Simulation summary

Q: What does r²SCAN give for CdLaY4 in P4/mmm (remark: doubtful)?
A: The intrinsic resistivity at 300 K is 140.9 μΩ cm.

Task: estimate the PBEsol result for CuLa2N2 in I4/mmm.
Answer: intrinsic resistivity at 300 K 19.5 μΩ cm

Task: estimate the PBEsol result for LaCuP in I41md.
Answer: intrinsic resistivity at 300 K 63.8 μΩ cm

Task: estimate the PBEsol result for AgCu4Y in F-43m.
Answer: intrinsic resistivity at 300 K 27.7 μΩ cm

Q: What does PBEsol give for Ti3Mo2 in R-3m?
A: The intrinsic resistivity at 300 K is 46.7 μΩ cm.

Q: What does r²SCAN give for AgCa2Cd in Fm-3m?
A: The intrinsic resistivity at 300 K is 11.8 μΩ cm.

Task: estimate the r²SCAN result for Ba2MgAu in P3m1.
Answer: intrinsic resistivity at 300 K 87.1 μΩ cm

Task: estimate the r²SCAN result for AlAuTi in I4mm.
Answer: intrinsic resistivity at 300 K 18.8 μΩ cm

Task: estimate the PBEsol result for B4Nb3Ti in Pmm2.
Answer: intrinsic resistivity at 300 K 13.7 μΩ cm

Task: estimate the PBEsol result for Ge2Ni6Si in P-62m ((0001) plane strained biaxially by -2%).
Answer: intrinsic resistivity at 300 K 19.1 μΩ cm

Q: What does r²SCAN give for InNTi2 MAX phase?
A: The intrinsic resistivity at 300 K is 34.0 μΩ cm.

Q: What does r²SCAN give for AgNiZn2 in P4/mmm?
A: The intrinsic resistivity at 300 K is 8.1 μΩ cm.

Q: What does PBEsol give for MgRh5 in P-62m?
A: The intrinsic resistivity at 300 K is 30.4 μΩ cm.

Task: estimate the r²SCAN result for NSY2 in R3m.
Answer: intrinsic resistivity at 300 K 58.7 μΩ cm

Task: estimate the r²SCAN result for CHfN3Zr3 in Pmm2.
Answer: intrinsic resistivity at 300 K 16.2 μΩ cm

Q: What does PBEsol give for GaNbY in P4/nmm?
A: The intrinsic resistivity at 300 K is 33.0 μΩ cm.

Task: estimate the r²SCAN result for CoNiSn2 in P-3m1.
Answer: intrinsic resistivity at 300 K 9.5 μΩ cm

Task: estimate the PBEsol result for B4Co2Ta in Immm.
Answer: intrinsic resistivity at 300 K 8.5 μΩ cm

Q: What does PBEsol give for Al2MgSrZn in I-4m2?
A: The intrinsic resistivity at 300 K is 14.9 μΩ cm.